DFT results

K2TeSe2 (Cmc2_1) | the study of doping limits (r2SCAN+rVV10, against HSE06's band edges) | p-type pinning energy relative to the VBM -0.56 eV | n-type doping limit below the conduction band minimum 0.09 eV | lower of the two doping limits, each measured into the gap from its band edge -0.56 eV